Calculations on Y5GeSe5 (#12) with r²SCAN+rVV10 yield an average Bader volume of Y of 15.6 Å³, an average Bader volume of Ge of 34.3 Å³ and an average Bader volume of Se of 34.8 Å³.
Calculations on NaScCr2O8·2H2O (#15) with r²SCAN yield an average Bader volume of Na of 9.1 Å³, an average Bader volume of Sc of 8.4 Å³, an average Bader volume of Cr of 7.1 Å³, an average Bader volume of O of 16.2 Å³ and an average Bader volume of H of 1.6 Å³.
With r²SCAN+rVV10, we obtain for CrO3 (#15) an average Bader volume of Cr of 7.2 Å³ and an average Bader volume of O of 16.4 Å³.
With r²SCAN+rVV10, we obtain for Tl3Pu2HfSe6 (C2/m) an average Bader volume of Tl of 30.5 Å³, an average Bader volume of Pu of 22.2 Å³, an average Bader volume of Hf of 13.9 Å³ and an average Bader volume of Se of 31.7 Å³.
Calculations on Ba2NbO3N (#71) with r²SCAN yield an average Bader volume of Ba of 23.8 Å³, an average Bader volume of Nb of 9.2 Å³, an average Bader volume of O of 14.5 Å³ and an average Bader volume of N of 13.6 Å³.
Calculations on Rh4Zn3Ge (R-3m) with r²SCAN yield an average Bader volume of Rh of 15.9 Å³, an average Bader volume of Zn of 10.4 Å³ and an average Bader volume of Ge of 11.9 Å³.
With r²SCAN+rVV10, we obtain for Mn3Sb4(N2H4)2(OH)2S8 (#2) an average Bader volume of Mn of 11.1 Å³, an average Bader volume of Sb of 24.4 Å³, an average Bader volume of O of 14.6 Å³, an average Bader volume of N of 11.6 Å³, an average Bader volume of H of 3.1 Å³ and an average Bader volume of S of 27.6 Å³.
With r²SCAN, we obtain for Pu2C2Br (C2/c) an average Bader volume of Pu of 20.8 Å³, an average Bader volume of C of 12.4 Å³ and an average Bader volume of Br of 29.5 Å³.
With r²SCAN+rVV10, we obtain for TlCuSe (#129) an average Bader volume of Tl of 29.2 Å³, an average Bader volume of Cu of 13.1 Å³ and an average Bader volume of Se of 24.7 Å³.
Calculations on Sr2Zn3GaGe4 (#115) with r²SCAN yield an average Bader volume of Sr of 19.1 Å³, an average Bader volume of Zn of 16.9 Å³, an average Bader volume of Ga of 18.9 Å³ and an average Bader volume of Ge of 24.6 Å³.
Calculations on Sr3IrC4 (#12) with r²SCAN yield an average Bader volume of Sr of 18.9 Å³, an average Bader volume of Ir of 26.9 Å³ and an average Bader volume of C of 16.9 Å³.
Calculations on RbAcF4 (#123) with r²SCAN yield an average Bader volume of Rb of 24.9 Å³, an average Bader volume of Ac of 21.6 Å³ and an average Bader volume of F of 16.4 Å³.
With r²SCAN+rVV10, we obtain for NdSb (P4/mmm) an average Bader volume of Nd of 22.2 Å³ and an average Bader volume of Sb of 34.9 Å³.
Calculations on LaRh3BP (Cmcm) with r²SCAN yield an average Bader volume of La of 20.5 Å³, an average Bader volume of Rh of 18.1 Å³, an average Bader volume of B of 7.4 Å³ and an average Bader volume of P of 15.7 Å³.
With r²SCAN, we obtain for BaHgCr2O8 (#148) an average Bader volume of Ba of 23.6 Å³, an average Bader volume of Hg of 17.4 Å³, an average Bader volume of Cr of 7.1 Å³ and an average Bader volume of O of 14.8 Å³.
Calculations on HfNi5As (#123) with r²SCAN yield an average Bader volume of Hf of 12.1 Å³, an average Bader volume of Ni of 12.6 Å³ and an average Bader volume of As of 15.3 Å³.